Simulation summary

crystal; system; method; remark; result
ion-pair production in the gas phase (e + SnCl2(C2H4) → SnCl(C2H4)⁺ + Cl⁻ + e); -; r2SCAN-D4//ωB97X-D3(BJ); not checked against measurements; E_th (thermochemical, 0 K) 7.01 eV
a-In-Zn-O (cation ratio In:Zn = 1:2); "O atom (bonded to 4 Zn; 3.19 Å from the defect) at interstitial H (charge -1; as a hydroxyl; nearest metals Zn at 2.5 Å, Zn at 2.5 Å, Zn at 2.7 Å, In at 2.9 Å and Zn at 3.1 Å)"; DFT (r2SCAN); "such values missed their lab check; a learned potential made the glass; it may ionize in a larger cell; metals trap two of the electrons, and in HSE06 such forms are almost never as stable as charge +1; includes a lasting rearrangement of the glass; the sign means little, as η is near 1"; "nuclear quadrupole coupling constant C_Q of ¹⁷O 1.02 MHz; asymmetry η_Q of the quadrupole coupling tensor 0.90"
an extra Cu atom in amorphous La2O3; mean over cells' lowest sites; HSE06 on r2SCAN geometries; "not checked against measurements; a learned potential made the glass; a charge between them is left out, as it didn't stay on the guest"; charge-state transition level (1+/1-) referenced to the VBM 3.58 eV
adlayer of NH3 on the Si termination of NbSi2(10-12); 1.53 nm² surface supercell; optB88-vdW//rev-vdW-DF2; not checked against measurements; ΔE_ads per adsorbate (mean, 0.7 nm^-2, negative = exothermic) -0.89 eV